crystal  theory  remark  permeation TS energy (gas-phase reference) [eV]  permeation barrier from the physisorbed state [eV]
one Xe guest atom on suspended monolayer graphene with a six-vacancy pore (one ring)  RPBE-D3(0) on r²SCAN+rVV10 geometries  r2SCAN+rVV10 missed its lab check on the few such cases measured; partly strain, at r2SCAN+rVV10's lattice constant  0.48  0.64